Calculated properties

CaNiZn (space group P-62m) by DFT (r2SCAN) → volume 18.0 Å^3/atom
CaCrTeO6 (space group P-31c) by DFT (r2SCAN) → volume 12.5 Å^3/atom
Ca2HfO4 (space group Pbca) by DFT (r2SCAN) → volume 13.8 Å^3/atom
VFe6Ge (space group R-3m) by DFT (r2SCAN) → volume 12.1 Å^3/atom